Crystal, Space group, Case, Method, Remark, Result
wurtzite Al0.75Sc0.25N with Si on 6.25% of the cation sites and compensating vacancies on 2.08% of the cation sites, -, "stress-free, one quasi-random Al32Sc12Si3N48 cell", HSE06, -, √(C_33^D/ρ) 9.25 km/s
gas-phase reaction [Mg(NH2)2]2 → 2 Mg(NH2)2, -, -, PBE0-D3(BJ), not checked against measurements, ΔH_diss at 298 K 259.4 kJ mol⁻¹; reaction entropy at 298 K and 1 bar 180 J/(mol K)
Al-terminated CsCl-type NiAl(111) roughened by a half-monolayer strip of its own atoms between two straight steps, -, "distance between step edges ≈ 14.0 Å, surface repeat unit of 114 Å²", r2SCAN, not checked against measurements, share of surface-reflected electrons that conserve k∥ 0.32; fraction of electrons reflected into a different band 0.11
electron-induced dipolar dissociation of gaseous (CH2SiH3)2 into SiH3CH2CH2⁺ and SiH3⁻, -, "parent molecule: 1,4-disilabutane", r2SCAN-D4//ωB97X-D3(BJ), not checked against measurements, thermodynamic threshold energy at 0 K 9.09 eV
HNMe2 adsorbed on bare GaN(10-10), -, "coverage 1.01 per nm², intact", HSE06-D3//r2SCAN+rVV10, not checked against measurements, adsorption energy E_ads (negative = exothermic) -2.01 eV
orthorhombic TlNa, Cmcm, "r2SCAN-relaxed structure, c < b < a", r2SCAN + spin-orbit coupling, -, mean Fermi velocity v_F 6.08 ×10⁵ m/s
gas-phase reaction Co(CO)3 → Co(CO)2 + CO, -, -, ωB97M-V//PBE0-D3(BJ), this method missed its lab check, "bond dissociation enthalpy, ΔH_298 108.4 kJ mol⁻¹; ΔG (298 K, 1 bar) 66 kJ mol⁻¹; ΔG (500 K, 1 bar) 37 kJ mol⁻¹; ΔG (700 K, 1 bar) 8 kJ mol⁻¹"
T-phase (P4mm) PbTiO3 (001) layer between two grounded Pt (001) contacts, -, "17 cation planes thick, ending in PbO, fcc Pt strained to fit the film, abrupt single-domain model, with Ca in place of all the outermost cations at its top interface, polarized away from the top interface", PBEsol on r2SCAN+rVV10 geometries, not checked against measurements, "ΔΦ_Bn (top interface, vs. stoichiometric interface) 0.17 eV"
gas-phase dissociative electron attachment e⁻ + CuCl(NCMe) → CuCl⁻ + MeCN, -, NCMe: acetonitrile, CCSD(T)//ωB97X-D3(BJ), not checked against measurements, thermodynamic threshold energy at 0 K 0.60 eV
reaction MoCl4* + SiH3* → MoCl3* + SiH3Cl* on Si-terminated hexagonal MoSi2(10-11), -, -, rev-vdW-DF2, this method missed its lab check; the surface itself rearranges; a much lower path may exist; further bonds break past the saddle, ΔE‡ from the separately adsorbed reactants 1.56 eV
a-Ga-Zn-O (cation ratio Ga:Zn = 5:1), -, "Ga atom (neighbours O at 1.82, 1.84, 1.85 and 1.85 Å; nearest metal Ga at 3.09 Å; 3.67 Å from the defect) at an O vacancy holding one H (charge 0; as H on metal; the missing O was bonded to 3 Ga; nearest metals Ga at 1.6 Å, Ga at 1.8 Å, Ga at 2.3 Å, Ga at 3.4 Å and Ga at 3.5 Å)", HSE06 on r2SCAN geometries, not checked against measurements; a learned potential made the glass; this method's Ga and In couplings were 30 to 70% too small in two measured radicals; the isotropic part lacks core polarization; this form is never the stable one in HSE06, isotropic hyperfine coupling a_iso of gallium-69 49.4 MHz; ⁶⁹Ga hyperfine tensor eigenvalue closest to zero 46.9 MHz; ⁶⁹Ga hyperfine tensor eigenvalue of second-largest magnitude 47.1 MHz; ⁶⁹Ga hyperfine principal value (largest in magnitude) 54.2 MHz
beta-Si3N4, -, "Re at the Si position (ReSi), spin magnetic moments of 0 and 1 μB in charge states -3 and -4, respectively", r2SCAN, one charge is never the lowest (negative U); an unsure charge correction; such values missed their lab check, "structural relaxation energy of the q = -3 state from the atomic positions of the q = -4 state 1.08 eV; S (q = -3, from the q = -4 geometry) 23; 1D effective phonon energy ħΩ, charge -3, -3/-4 CCD 41 meV; structural relaxation energy of the q = -4 state from the atomic positions of the q = -3 state 1.16 eV; S (q = -4, from the q = -3 geometry) 20; 1D effective phonon energy ħΩ, charge -4, -3/-4 CCD 52 meV"